First-principles data

Crystal & System & Method & Remark & C_Q (e²qQ/h) of ⁷¹Ga [MHz] & Quadrupolar asymmetry parameter η$_{Q}$ \\
\hline
low-density amorphous InGaZnO$_{4}$ (5.53 g/cm³) & Ga atom (bonded to 4 O; 3.00 Å from the defect) at an O vacancy holding one H (charge -1; as H on metal; the missing O was bonded to 2 In and 1 Zn; nearest metals Zn at 1.7 Å, In at 1.7 Å, In at 2.3 Å, Zn at 3.2 Å and In at 3.3 Å) & DFT-r2SCAN & such values missed their lab check; a learned potential made the glass; metals trap two of the electrons, and in HSE06 such forms are almost never as stable as charge +1 & 21.1 & 0.52 \\